Simulation summary

Task: estimate the r2SCAN result for ScAgGe (P-6m2, No. 187).
Answer: d_NN(Ag–Ge) 2.59 Å, d_NN(Sc–Ge) 2.87 Å and d_NN(Sc–Ag) 2.88 Å